Calculated properties

Q: What does HISS give for O-site N in amorphous Ga-Zn mixed oxide ([Ga]:[Zn] = 5:1) (at the position of a host O atom formerly bound to Ga (1.82 Å), Ga (1.84 Å) and Ga (1.95 Å)) (remark: a learned potential made the glass; not checked against measurements, and a related check on crystals missed; a single hole may be bound too weakly; one site in one model; may include the glass's own relaxation; includes a lasting rearrangement of the glass)?
A: The effective correlation energy U is -0.43 eV.

Q: What does rev-vdW-DF2 give for gaseous SiCl4 (from the crystal with space group P21/c, 4 formula units per primitive cell, hypothetical packing copied from the Ge analogue)?
A: The dipole moment is 0.00 D, the lowest harmonic wavenumber is 138 cm-1 and the mean Si-Cl bond length is 2.034 Å.

Task: estimate the r2SCAN + a Boltzmann size-effect model result for TaPd2 in Immm ((010) surface orientation, [100] transport direction, no grain boundaries, purely diffuse surface scattering) (remark: not checked against measurements; its bulk resistivity comes from a calculation that missed its lab check).
Answer: thin-film resistivity at 295 K (5 nm thick) 23.3 μΩ cm, thin-film resistivity at 295 K (10 nm thick) 18.0 μΩ cm and thin-film resistivity at 295 K (20 nm thick) 15.3 μΩ cm

Q: What does a collision-limit estimate on r2SCAN-D4//PBE0-D3(BJ) give for the gas-phase reaction TiCl2(NMe2)2 → TiCl(NMe2)2 + Cl (remark: not checked against measurements)?
A: The log10 of an upper bound on the high-pressure rate constant in s⁻¹ (200 °C) is -33.8, the log10 of an upper bound on the high-pressure rate constant in s⁻¹ (300 °C) is -25.0 and the log10 of an upper bound on the high-pressure rate constant in s⁻¹ (400 °C) is -18.7.

Q: What does HSE06 give for a Zn-site vacancy next to N substituting for O in wurtzite zinc monoxide (charge 0, spin 1/2, about C1 symmetry, nucleus: O with 1 N at 1.37 Å and 2 Zn at 2.06 to 2.07 Å, part of the defect, 1.37 Å from the atom with the most spin) (remark: this charge is never the stable one)?
A: The isotropic ¹⁷O hyperfine coupling a is -33.4 MHz, the axial ¹⁷O hyperfine coupling b (A∥ = a + 2b) is -40.2 MHz, the quadrupole coupling eQVzz/h of ¹⁷O is -11.4 MHz, the field-gradient asymmetry η is 0.22, the net spin on the atom (in its Voronoi cell) is 0.220 electrons and the net s spin on the atom (in its PAW sphere) is 0.005 electrons.

Q: What does optB88-vdW//r2SCAN+rVV10 give for the reaction Ru(tmm)(CO)3 → Ru(tmm)(CO)2* + CO* (Ru(tmm)(CO)3 = tricarbonyl(trimethylenemethane)ruthenium) at a full inhibitor layer of ethanethiol (bound by EtSH → C2H5S* + ½ H2; 5.0 per nm²), less one molecule per cell, on bare TiN(100) (1.78 nm² cell) (remark: not checked against measurements)?
A: The reaction energy (from the separated reactants to the adsorbed products) is -0.35 eV.

Q: What does r2SCAN+rVV10 give for one CH4 molecule in non-crystalline SiBCN with 8 atom % H (represented by Si28B24N54C8H10) (passing through a ring of 8 Si, 3 B and 11 N at one cell's bottleneck, centered 1.61 Å from the nearest atom of the glass before gas insertion, closest approach H to H 1.89 Å) (remark: the glass is a bond-switching model; for the intact gas, which may also react with the glass)?
A: The length of the hop over the barrier is 5.1 Å, the largest net move of an atom of the glass in the hop over the barrier is 0.5 Å, the barrier of that single hop from its shallower side (at coarser settings) is 1.67 eV and the barrier of that single hop from its deeper side (at coarser settings) is 2.35 eV.

Task: estimate the HSE06 result for an O-site vacancy in beta-gallium sesquioxide (charge +1, spin 1/2, on the O site with 3 Ga at a mean 1.91 Å, about Cs symmetry, nucleus: O with 3 Ga at 1.84 to 1.95 Å, 1.84 Å from the atom with the most spin, mean of 2 alike) (remark: this charge is never the stable one).
Answer: isotropic ¹⁷O hyperfine coupling a -46.4 MHz, axial ¹⁷O hyperfine coupling b (A∥ = a + 2b) -9.81 MHz, quadrupole coupling eQVzz/h of ¹⁷O 6.72 MHz, field-gradient asymmetry η 0.15, net spin on the atom (in its Voronoi cell) 0.060 electrons and net s spin on the atom (in its PAW sphere) 0.005 electrons